Computed values

Zn3TiO5 (Pca21) was studied in DFT-r2SCAN, where its formation energy equals -2.18 eV/atom.